When ZrN (space group P-6m2) is calculated with r2SCAN, the average DOS within approximately ±0.4 eV of the Fermi level is 0.582 states/eV per atom.
We ran LAK on Hf1 N4 Nb2 Ti1 (space group P2/m, #10) (uniaxially strained by +1% along [001]) and found that its average DOS within approximately ±0.2 eV of the Fermi level is 0.394 states/eV per atom, its E_strain is 1.122 meV/atom and its uniaxial stress σ (positive in tension) is 3.460 GPa.
When As2InB3N6 (space group P3m1) is calculated with PBE+D3(BJ), the average DOS within approximately ±0.4 eV of the Fermi level is 0.215 states/eV per atom.
We ran PBE on Al2 B1 N3 (space group P6₃mc, #186) and found that its me* is 0.50 m_e.
We ran PBE on BiSb (space group Fm-3m) and found that its Hill-averaged shear modulus GH is 26.72 GPa, its polycrystalline Young's modulus (Hill) is 68.32 GPa and its total energy with respect to the R3m structure is 46.94 meV/atom.
When carbon dioxide (CO₂) (space group P3₂21, #154) is calculated with PBEsol, the frequency of the lowest Γ-point optical mode (negative values denote imaginary frequencies) is 199.5 cm-1.
We ran r2SCAN on B1 Ga1 In4 P6 (space group Cm, #8) and found that its V/N is 22.1 Å³ per atom.
We ran PBEsol on Hg2 S3 Se1 Zn2 (space group P3m1, #156) (remark: doubtful) and found that its cell parameter along the c axis is 13.26 Å.
We ran PBE on hexagonal cadmium sulfide (ε_biax = +1.5% in the (0001) plane) and found that its a-axis length is 4.267 Å, its cell parameter along the c axis is 6.747 Å, its calculated density is 4.511 g cm⁻³, its mean nearest-neighbor separation is 2.583 Å, its d_min(S–first shell) is 2.583 Å and its maximum distance from S to its first-shell neighbors is 2.587 Å. Experimentally, unstrained CdS (P63mc) has a density of 4.82 g/cm³ (300 K). Experimentally, unstrained CdS (wurtzite, P63mc) has a = 4.135, c = 6.749 Å (298 K).
When Mg1 O3 Zn2 (space group Cm, #8) (ordered Cm structure with 44% unlike-atom pairs) is calculated with LDA, the a-axis length is 11.63 Å, the b lattice parameter is 3.218 Å, the cell parameter along the c axis is 7.555 Å, the calculated density is 4.928 g cm⁻³, the mean nearest-neighbor separation is 1.944 Å and the conventional unit cell angle β is 104.4 degrees.
We ran B3LYP on Ge3 Si5 (space group P4̄3m, #215) (ε_biax = -2% in the (110) plane) and found that its computed Eg is 1.37 eV.
We ran LDA on tetragonal copper(I) iodide (+2% strain along [110], no Poisson relaxation) and found that its E_strain is 1.198 meV/atom and its uniaxial stress σ (positive in tension) is 0.811 GPa.
When copper diphosphide (CuP₂) (space group P2₁/c, #14) (uniaxially strained by +0.8% along [010]) is calculated with HSE06+D3(BJ), the computed direct gap Eg,dir is 1.523 eV.
When Sc4Mn2Ni2Ge3 (space group Cmcm) is calculated with PBE, the net magnetization is 0.44 Bohr magnetons per atom.
When Cu2ZrP2 (space group P-3m1) (+1.6% biaxial strain in the (0001) plane, other dimensions held) is calculated with MACE-MPA-0 (machine-learned potential), the E_strain is 7.132 meV/atom and the half-trace of the in-plane stress tensor (compression negative) is 4.423 GPa.
We ran PBEsol on Co1 Fe1 Mn1 (space group I4mm, #107) (uniaxially strained by -2% along [100]) and found that its calculated density is 8.547 g cm⁻³, its mean nearest-neighbor separation is 2.413 Å, its d_min(Co–first shell) is 2.406 Å, its maximum distance from Co to its first-shell neighbors is 2.428 Å and its ⟨ε⊥⟩ is 0.721 %.